Simulation summary

When tetragonal (P42/nmc) ZrO2 with N on 3.12% of the anion sites and compensating vacancies on 1.56% of the O sites (stress-free, Zr32O61N2 cell) is calculated with LDA (remark: not checked against measurements), the mean optical permittivity is 5.72.

We ran rev-vdW-DF2 on W(CO)6 on H-covered Ru(0001) (θ_H = 1 ML, fcc hollows) (molecular adsorbate, areal density 0.99 nm⁻²) (remark: not checked against measurements) and found that its adsorption energy (negative if bound) is -0.35 eV.

We ran r2SCAN+rVV10 on the reaction O-H* + RuO4 → O-RuO3(OH)* at a full inhibitor layer of CF3COOH (bound by CF3COOH + OH* → C2O2F3* + H2O; 3.4 per nm²) on non-crystalline SiO2 with 4.1 surface OH groups per square nanometer (cell footprint 1.45 nm²) (remark: one patch of a glass that a learned potential made; the slab has a lower form) and found that its Bader charge of the reacting H atom at the transition state is 0.65 e and its Bader charge of the reacting Ru atom at the transition state is 2.44 e.

We ran HSE06 on r2SCAN+rVV10 geometries on Gd-doped wurtzite Al0.75Sc0.25N with Gd on 12.5% of cation sites (zero stress, one Al30Sc12Gd6N48 SQS supercell, best unconstrained minimum-energy path found for switching 48 f.u.) (remark: 4f levels left out) and found that its computed band gap (at the transition state) is 3.88 eV.

When a self-supporting film (orientation (0001), thickness 4.1 nm) of Os (space group P63/mmc, #194) (number of atomic layers N = 19) is calculated with r2SCAN (remark: not checked against measurements), the excess energy over the bulk crystal (0 K) is 0.136 eV/atom and the excess energy per nominal surface area (0 K) is 3.19 J/m².

When a bismuth-on-gallium substitution (Bi(Ga)) in GaN (gallium nitride) (defect charge q = 0, n_def = 1 × 10^20 cm^-3, orientation-averaged) is calculated with HSE06 (partly with r2SCAN force constants) + T-matrix and Boltzmann transport (remark: the same calculation in r2SCAN missed its lab check), the lattice thermal conductivity at 300 K (free paths limited by boundaries to 20 nm) is 16.2 W/(m K), the lattice thermal conductivity at 300 K (free paths limited by boundaries to 100 nm) is 33.2 W/(m K) and the lattice thermal conductivity at 300 K (free paths limited by boundaries to 1000 nm) is 51.0 W/(m K).

When MoOI2 adsorbed on Mo(110) with an Si precoverage of 14.3 nm⁻² (1.12 nm² of surface per periodic cell) is calculated with r2SCAN+rVV10//rev-vdW-DF2 (remark: the same calculation in rev-vdW-DF2 missed its lab check on clean surfaces; the surface itself rearranges), the adsorption energy (negative if bound) is -3.91 eV.

When gaseous CoH(CO)2 (name: dicarbonylhydridocobalt) is calculated with binary-encounter-Bethe (BEB) theory on Hartree-Fock orbitals with an ωB97M-V threshold (remark: not checked against measurements; its ionization threshold is unsure; Hartree-Fock's electronic state may differ from DFT's), the total electron-impact ionization cross section at 10 eV is 0.108 Å², the total electron-impact ionization cross section at 12 eV is 0.445 Å², the total electron-impact ionization cross section at 15 eV is 1.02 Å², the total electron-impact ionization cross section at 20 eV is 2.17 Å², the total electron-impact ionization cross section at 30 eV is 4.62 Å² and the total electron-impact ionization cross section at 50 eV is 7.03 Å².